First-principles data

Task: estimate the harmonic transition-state theory on optB88-vdW//rev-vdW-DF2 result for the reaction Ti(CH3C(CH2)CH3)(N(CH3)2)2Cl* → Ti(N(CH3)2)2Cl* + CH3C(CH2)CH3* on Al-terminated γ-TiAl(110) (remark: the same calculation in rev-vdW-DF2 missed its lab check on barriers; the program warned about an electronic state).
Answer: log10 of the rate constant of the forward reaction in s⁻¹ at 200 °C 8.2, log10 of the rate constant of the forward reaction in s⁻¹ at 300 °C 9.3, log10 of the rate constant of the forward reaction in s⁻¹ at 400 °C 10.0 and log10 k_b (s⁻¹ per site, unit coverages) at 300 °C 1.1

Task: estimate the harmonic transition-state theory on r2SCAN+rVV10//rev-vdW-DF2 result for SiCl2SiCl3* dissociation to SiCl3* and SiCl2* on the Si termination of ZrSi2(021) (c < a < b setting) (remark: the same calculation in rev-vdW-DF2 missed its lab check on barriers).
Answer: log10 of the rate constant of the forward reaction in s⁻¹ at 200 °C 2.8, log10 of the rate constant of the forward reaction in s⁻¹ at 300 °C 4.5, log10 of the rate constant of the forward reaction in s⁻¹ at 400 °C 5.7 and log10 k_b (s⁻¹ per site, unit coverages) at 300 °C -4.0

Q: What does harmonic transition-state theory on rev-vdW-DF2 give for BCl2* → BCl* + Cl* on Mo(110) (remark: this method missed its lab check on barriers)?
A: The log10 of the rate constant of the forward reaction in s⁻¹ at 200 °C is 12.3, the log10 of the rate constant of the forward reaction in s⁻¹ at 300 °C is 12.4, the log10 of the rate constant of the forward reaction in s⁻¹ at 400 °C is 12.4 and the log10 k_b (s⁻¹ per site, unit coverages) at 300 °C is 2.0.

Task: estimate the harmonic transition-state theory on optB88-vdW//rev-vdW-DF2 result for the reaction SiICH3* → CH3* + SiI* on Si-terminated hexagonal MoSi2(10-11) (remark: the same calculation in rev-vdW-DF2 missed its lab check on barriers).
Answer: log10 of the rate constant of the forward reaction in s⁻¹ at 200 °C -1.1, log10 of the rate constant of the forward reaction in s⁻¹ at 300 °C 1.3, log10 of the rate constant of the forward reaction in s⁻¹ at 400 °C 3.0 and log10 k_b (s⁻¹ per site, unit coverages) at 300 °C 0.8

Q: What does harmonic transition-state theory on r2SCAN+rVV10//rev-vdW-DF2 give for SiO* → O* + Si* on Ru(10-11) (remark: the same calculation in rev-vdW-DF2 missed its lab check on barriers)?
A: The log10 of the rate constant of the forward reaction in s⁻¹ at 200 °C is 7.7, the log10 of the rate constant of the forward reaction in s⁻¹ at 300 °C is 8.7, the log10 of the rate constant of the forward reaction in s⁻¹ at 400 °C is 9.3, the log10 k_b (s⁻¹ per site, unit coverages) at 300 °C is 2.9 and the log10 of the reactive sticking probability at 300 °C is 0.0.

Q: What does harmonic transition-state theory on RPBE//rev-vdW-DF2 give for the reaction SiCH3* → CH3* + Si* on Co/Si-terminated CoSi(100) precovered with 7.7 O per nm² (1.17 nm² cell) (remark: the surface itself rearranges; the layer rearranges into a lower form than its reference; the layer has a lower arrangement that the search missed; counts from the reactant's rearranged layer)?
A: The log10 of the rate constant of the forward reaction in s⁻¹ at 200 °C is -4.6, the log10 of the rate constant of the forward reaction in s⁻¹ at 300 °C is -1.6, the log10 of the rate constant of the forward reaction in s⁻¹ at 400 °C is 0.4 and the log10 k_b (s⁻¹ per site, unit coverages) at 300 °C is 3.0.

Task: estimate the harmonic transition-state theory on r2SCAN+rVV10//rev-vdW-DF2 result for the reaction Al(CH3CH(CH2)CH3)Cl* → AlCl* + CH3CH(CH2)CH3* on Al-terminated θ-CuAl2(001) (remark: the same calculation in rev-vdW-DF2 missed its lab check on barriers).
Answer: log10 of the rate constant of the forward reaction in s⁻¹ at 200 °C 5.5, log10 of the rate constant of the forward reaction in s⁻¹ at 300 °C 6.8, log10 of the rate constant of the forward reaction in s⁻¹ at 400 °C 7.7 and log10 k_b (s⁻¹ per site, unit coverages) at 300 °C 10.5

Task: estimate the harmonic transition-state theory on rev-vdW-DF2 result for the surface reaction CCCCC(ads) → CCCC(ads) + C(ads) on Ni-terminated δ-Ni2Si(100) (indexed with b < a < c) (remark: this method missed its lab check on barriers).
Answer: log10 of the rate constant of the forward reaction in s⁻¹ at 200 °C -1.0, log10 of the rate constant of the forward reaction in s⁻¹ at 300 °C 1.4, log10 of the rate constant of the forward reaction in s⁻¹ at 400 °C 3.1 and log10 k_b (s⁻¹ per site, unit coverages) at 300 °C 6.3

Task: estimate the harmonic transition-state theory on optB88-vdW//rev-vdW-DF2 result for the reaction SiHI2* → SiI2* + H* on Si-terminated TiSi(210) (axes b < c < a) (remark: the same calculation in rev-vdW-DF2 missed its lab check on barriers; a bond is so stretched that an adsorbate may be little more than its pieces; the barrier may be far too high, as the path may not begin at the reactant's lowest pose).
Answer: log10 of the rate constant of the forward reaction in s⁻¹ at 200 °C 6.7, log10 of the rate constant of the forward reaction in s⁻¹ at 300 °C 7.8, log10 of the rate constant of the forward reaction in s⁻¹ at 400 °C 8.7 and log10 k_b (s⁻¹ per site, unit coverages) at 300 °C 9.1

Task: estimate the harmonic transition-state theory on RPBE//rev-vdW-DF2 result for the reaction Ni(dmap)* → Ni* + dmap* on Al/Ni-terminated NiAl(110) (dmap: 1-dimethylamino-2-propoxide).
Answer: log10 of the rate constant of the forward reaction in s⁻¹ at 200 °C 3.7, log10 of the rate constant of the forward reaction in s⁻¹ at 300 °C 5.4, log10 of the rate constant of the forward reaction in s⁻¹ at 400 °C 6.6 and log10 k_b (s⁻¹ per site, unit coverages) at 300 °C 12.0

Q: What does harmonic transition-state theory on RPBE//rev-vdW-DF2 give for CH2OH* → HCHO* + H* on Co(0001)?
A: The log10 of the rate constant of the forward reaction in s⁻¹ at 200 °C is 7.3, the log10 of the rate constant of the forward reaction in s⁻¹ at 300 °C is 8.3, the log10 of the rate constant of the forward reaction in s⁻¹ at 400 °C is 9.1 and the log10 k_b (s⁻¹ per site, unit coverages) at 300 °C is 4.4.

Q: What does harmonic transition-state theory on rev-vdW-DF2 give for CHOH* → COH* + H* on Cu(111) (remark: this method missed its lab check on barriers)?
A: The log10 of the rate constant of the forward reaction in s⁻¹ at 200 °C is 6.5, the log10 of the rate constant of the forward reaction in s⁻¹ at 300 °C is 7.7, the log10 of the rate constant of the forward reaction in s⁻¹ at 400 °C is 8.5 and the log10 k_b (s⁻¹ per site, unit coverages) at 300 °C is 8.1.

Q: What does harmonic transition-state theory on optB88-vdW//rev-vdW-DF2 give for the reaction CCN* → CN* + C* on Rh(111) (remark: the same calculation in rev-vdW-DF2 missed its lab check on barriers)?
A: The log10 of the rate constant of the forward reaction in s⁻¹ at 200 °C is -0.8, the log10 of the rate constant of the forward reaction in s⁻¹ at 300 °C is 1.5, the log10 of the rate constant of the forward reaction in s⁻¹ at 400 °C is 3.2 and the log10 k_b (s⁻¹ per site, unit coverages) at 300 °C is 1.9.

Q: What does harmonic transition-state theory on r2SCAN+rVV10//rev-vdW-DF2 give for *C2H5 + *O → *C2H4 + *OH on W(110) (remark: the same calculation in rev-vdW-DF2 missed its lab check on barriers)?
A: The log10 of the site-normalized forward rate constant in s⁻¹ at unit coverages, 200 °C is 0.1, the log10 of the site-normalized forward rate constant in s⁻¹ at unit coverages, 300 °C is 2.4, the log10 of the site-normalized forward rate constant in s⁻¹ at unit coverages, 400 °C is 4.0 and the log10 k_b (s⁻¹ per site, unit coverages) at 300 °C is 7.6.

Task: estimate the harmonic transition-state theory on optB88-vdW//rev-vdW-DF2 result for the dissociation of adsorbed N2H4 into adsorbed NH2NH and H on F-precovered Ir(111) (7.8 F atoms per nm²) (supercell area of 1.03 nm²) (remark: the same calculation in rev-vdW-DF2 missed its lab check on clean surfaces' barriers; the barrier may be too high, as the path starts above the reactants' lowest state).
Answer: log10 of the rate constant of the forward reaction in s⁻¹ at 200 °C -3.2, log10 of the rate constant of the forward reaction in s⁻¹ at 300 °C -0.3, log10 of the rate constant of the forward reaction in s⁻¹ at 400 °C 1.7 and log10 k_b (s⁻¹ per site, unit coverages) at 300 °C 3.7

Q: What does harmonic transition-state theory on r2SCAN+rVV10//rev-vdW-DF2 give for the decomposition of chemisorbed or physisorbed Ti(NH2)F to surface-bound Ti(NH2) and F on N/Ti-terminated TiN(100) (remark: the same calculation in rev-vdW-DF2 missed its lab check on barriers)?
A: The log10 of the rate constant of the forward reaction in s⁻¹ at 200 °C is -7.5, the log10 of the rate constant of the forward reaction in s⁻¹ at 300 °C is -3.7, the log10 of the rate constant of the forward reaction in s⁻¹ at 400 °C is -1.1 and the log10 k_b (s⁻¹ per site, unit coverages) at 300 °C is 9.2.

Q: What does harmonic transition-state theory on r2SCAN+rVV10//rev-vdW-DF2 give for the surface reaction WF6* + SiH3* ⟶ WF5* + SiH3F* on the Si-terminated tetragonal WSi2(112) slab (remark: the same calculation in rev-vdW-DF2 missed its lab check on barriers; only an estimate, as no saddle converged)?
A: The log10 of the site-normalized forward rate constant in s⁻¹ at unit coverages, 200 °C is 4.7, the log10 of the site-normalized forward rate constant in s⁻¹ at unit coverages, 300 °C is 5.8, the log10 of the site-normalized forward rate constant in s⁻¹ at unit coverages, 400 °C is 6.6 and the log10 k_b (s⁻¹ per site, unit coverages) at 300 °C is 7.3.

Task: estimate the harmonic transition-state theory on optB88-vdW//rev-vdW-DF2 result for the reaction CCN* → CN* + C* on Si-terminated IrSi(011) (axes b < a < c) (remark: the same calculation in rev-vdW-DF2 missed its lab check on barriers).
Answer: log10 of the rate constant of the forward reaction in s⁻¹ at 200 °C -4.0, log10 of the rate constant of the forward reaction in s⁻¹ at 300 °C -1.0, log10 of the rate constant of the forward reaction in s⁻¹ at 400 °C 1.0 and log10 k_b (s⁻¹ per site, unit coverages) at 300 °C 5.3

Task: estimate the harmonic transition-state theory on r2SCAN+rVV10//rev-vdW-DF2 result for cyclopentadienyl formation on Ni(111) via cyclo[CH(O)CHCHCHCH]* → C5H5* + O* (remark: the same calculation in rev-vdW-DF2 missed its lab check on barriers).
Answer: log10 of the rate constant of the forward reaction in s⁻¹ at 200 °C 8.8, log10 of the rate constant of the forward reaction in s⁻¹ at 300 °C 9.6, log10 of the rate constant of the forward reaction in s⁻¹ at 400 °C 10.2 and log10 k_b (s⁻¹ per site, unit coverages) at 300 °C -0.6

Q: What does harmonic transition-state theory on RPBE//rev-vdW-DF2 give for the decomposition of chemisorbed or physisorbed CH3NH to surface-bound CH3N and H on Hf/N-terminated HfN(100) (remark: the program warned about an electronic state)?
A: The log10 of the rate constant of the forward reaction in s⁻¹ at 200 °C is 1.0, the log10 of the rate constant of the forward reaction in s⁻¹ at 300 °C is 3.3, the log10 of the rate constant of the forward reaction in s⁻¹ at 400 °C is 5.0 and the log10 k_b (s⁻¹ per site, unit coverages) at 300 °C is 1.0.

Task: estimate the harmonic transition-state theory on RPBE//rev-vdW-DF2 result for the reaction Ni(cyclo[CCHCHCHCH])(NO)* → Ni(NO)* + cyclo[CCHCHCHCH]* on Ni/Si-terminated NiSi(111).
Answer: log10 of the rate constant of the forward reaction in s⁻¹ at 200 °C 6.5, log10 of the rate constant of the forward reaction in s⁻¹ at 300 °C 7.9, log10 of the rate constant of the forward reaction in s⁻¹ at 400 °C 8.9 and log10 k_b (s⁻¹ per site, unit coverages) at 300 °C 1.9

Task: estimate the harmonic transition-state theory on optB88-vdW//rev-vdW-DF2 result for dissociation of adsorbed cyclo[CH(CH2CH3)CH2CH2CH2CH2] into cyclo[C(CH2CH3)CH2CH2CH2CH2]* and H* on Al/Co-terminated CoAl(110) (remark: the same calculation in rev-vdW-DF2 missed its lab check on barriers).
Answer: log10 of the rate constant of the forward reaction in s⁻¹ at 200 °C 2.3, log10 of the rate constant of the forward reaction in s⁻¹ at 300 °C 4.1, log10 of the rate constant of the forward reaction in s⁻¹ at 400 °C 5.3, log10 k_b (s⁻¹ per site, unit coverages) at 300 °C 7.6 and log10 of the reactive sticking probability at 300 °C -6.0

Q: What does harmonic transition-state theory on r2SCAN+rVV10//rev-vdW-DF2 give for the elementary step CH3C* → CH3* + C* on NiSi2(111) with Si termination (remark: the same calculation in rev-vdW-DF2 missed its lab check on barriers; a stray imaginary mode, so a lower structure may lie near)?
A: The log10 of the rate constant of the forward reaction in s⁻¹ at 200 °C is -10.5, the log10 of the rate constant of the forward reaction in s⁻¹ at 300 °C is -6.2, the log10 of the rate constant of the forward reaction in s⁻¹ at 400 °C is -3.2 and the log10 k_b (s⁻¹ per site, unit coverages) at 300 °C is -3.0.

Task: estimate the harmonic transition-state theory on r2SCAN+rVV10//rev-vdW-DF2 result for dissociation of adsorbed CH3F into CH3* and F* on Si-terminated CoSi2(111) (remark: the same calculation in rev-vdW-DF2 missed its lab check on barriers; only an estimate, as no saddle converged).
Answer: log10 of the rate constant of the forward reaction in s⁻¹ at 200 °C 11.7, log10 of the rate constant of the forward reaction in s⁻¹ at 300 °C 11.9, log10 of the rate constant of the forward reaction in s⁻¹ at 400 °C 12.0, log10 k_b (s⁻¹ per site, unit coverages) at 300 °C -5.8 and log10 of the reactive sticking probability at 300 °C -0.6

Q: What does harmonic transition-state theory on RPBE//rev-vdW-DF2 give for the reaction TiF4* + Si* → TiF3* + SiF* on Si-terminated C54-TiSi2(111) precovered with 8.8 Si per nm² (supercell area of 1.36 nm²) (remark: the barrier may be too low, as DFT didn't follow the whole path; DFT didn't follow the whole path)?
A: The log10 of the site-normalized forward rate constant in s⁻¹ at unit coverages, 200 °C is 5.7, the log10 of the site-normalized forward rate constant in s⁻¹ at unit coverages, 300 °C is 6.8, the log10 of the site-normalized forward rate constant in s⁻¹ at unit coverages, 400 °C is 7.6 and the log10 k_b (s⁻¹ per site, unit coverages) at 300 °C is 8.6.

Q: What does harmonic transition-state theory on r2SCAN+rVV10//rev-vdW-DF2 give for the reaction Ta(CH3O)5* + H* → Ta(CH3O)4* + CH3OH* on Al-terminated Al3Ta(110) (remark: the same calculation in rev-vdW-DF2 missed its lab check on barriers)?
A: The log10 of the site-normalized forward rate constant in s⁻¹ at unit coverages, 200 °C is -5.6, the log10 of the site-normalized forward rate constant in s⁻¹ at unit coverages, 300 °C is -2.3, the log10 of the site-normalized forward rate constant in s⁻¹ at unit coverages, 400 °C is 0.0 and the log10 k_b (s⁻¹ per site, unit coverages) at 300 °C is 5.2.

Task: estimate the harmonic transition-state theory on RPBE//rev-vdW-DF2 result for dissociation of adsorbed CH3NC(CH3)N into CH3NC(CH2)N* and H* on Al-terminated RuAl(100) (remark: the program warned about an electronic state).
Answer: log10 of the rate constant of the forward reaction in s⁻¹ at 200 °C -2.8, log10 of the rate constant of the forward reaction in s⁻¹ at 300 °C -0.3 and log10 of the rate constant of the forward reaction in s⁻¹ at 400 °C 1.6

Task: estimate the harmonic transition-state theory on optB88-vdW//rev-vdW-DF2 result for the reaction AlH(CH3)2* + RhCl(CO)2* → AlH(CH3)2Cl* + Rh(CO)2* on Al/Rh-terminated RhAl(110) (remark: the same calculation in rev-vdW-DF2 missed its lab check on barriers; a bond is so stretched that an adsorbate may be little more than its pieces; the barrier may be far too high, as the path may not begin at the reactant's lowest pose).
Answer: log10 of the site-normalized forward rate constant in s⁻¹ at unit coverages, 200 °C 10.0, log10 of the site-normalized forward rate constant in s⁻¹ at unit coverages, 300 °C 10.6, log10 of the site-normalized forward rate constant in s⁻¹ at unit coverages, 400 °C 11.0 and log10 k_b (s⁻¹ per site, unit coverages) at 300 °C 4.8

Task: estimate the harmonic transition-state theory on optB88-vdW//rev-vdW-DF2 result for the reaction SiH3I* → SiH2I* + H* on Ru/Si-terminated CsCl-type RuSi(110) (remark: the same calculation in rev-vdW-DF2 missed its lab check on barriers; a pose with a barely broken bond is lower; it probably has a faster way to split).
Answer: log10 of the rate constant of the forward reaction in s⁻¹ at 200 °C 10.6, log10 of the rate constant of the forward reaction in s⁻¹ at 300 °C 11.1 and log10 of the rate constant of the forward reaction in s⁻¹ at 400 °C 11.5

Task: estimate the harmonic transition-state theory on optB88-vdW//rev-vdW-DF2 result for dissociation of adsorbed CH3Br into CH3* and Br* on Si-terminated Mo3Si(110) (remark: the same calculation in rev-vdW-DF2 missed its lab check on barriers).
Answer: log10 of the rate constant of the forward reaction in s⁻¹ at 200 °C 4.2, log10 of the rate constant of the forward reaction in s⁻¹ at 300 °C 5.8, log10 of the rate constant of the forward reaction in s⁻¹ at 400 °C 6.9, log10 k_b (s⁻¹ per site, unit coverages) at 300 °C -5.8 and log10 of the reactive sticking probability at 300 °C -4.4